- V$_{2}$Mo$_{2}$C$_{3}$(101) surface (C2/m, No. 12): r2SCAN meta-GGA workfunction 4.27 eV
- Pd$_{8}$Sb(411) surface (I4/mmm, No. 139): r2SCAN meta-GGA workfunction 4.89 eV